Computed values

According to PBEsol+D3(BJ), InAlGa2As2Sb2 (Cm) (remark: doubtful: it includes the strain energy of another functional's geometry) has an excess enthalpy over a mechanical mixture of Cm InAl3As2Sb2 and Cm InGa3As2Sb2 of -6.325 meV/atom.